Computed values

O4 Si1 Sn1 in P2, monoclinic, under biaxial strain of +2% in the (001) plane / PET-MAD-S 1.6+D3(BJ) (machine-learned potential) / volume: 15.0 Å³ per atom